[r2SCAN+rVV10] BeGeTe6W2 in Cmmm, no. 65: atomic volume = 26.5 Å³/atom
[DFT (r2SCAN)] CuSiZr2 in P4_2/nmc, no. 137: ρ = 6.36 g/cm3, ΔE vs. competing phases = 40 meV/atom, cohesive energy = 5.60 eV/atom, DOS at the Fermi level = 0.65 per eV per atom
[DFT (r2SCAN)] Co4Mn4Ni in P-3m1, no. 164: shear modulus μ = 58 GPa, elastic modulus (E) = 154 GPa
[DFT (r2SCAN)] CuO6S2Sr in C2/c, no. 15: E_form = -1.66 eV/atom